1. an S vacancy with added F near the interface of amorphous HfO2 on monolayer MoS2, 1.5 Å into the monolayer MoS2 from interface 1: r2SCAN+rVV10 (remark: one site in one model; one charge is only metastable; the same calculation in HSE06 missed its lab check) ε(0/-1) − E$_{VBM}$ (monolayer MoS$_{2}$) 1.75 eV, ε(-1/-2) − E$_{VBM}$ (monolayer MoS$_{2}$) 2.24 eV